According to the learned potential PET-MAD (at r2SCAN's structures), CsRuPt3P2 in P4/nmm has an E_f (MLIP) of -0.533 eV/atom, a MLIP-predicted E(compound) − E(mixture of competing compositions) of 68 meV/atom and a residual pressure from a machine-learned potential at the DFT-optimized cell of 0.6 GPa.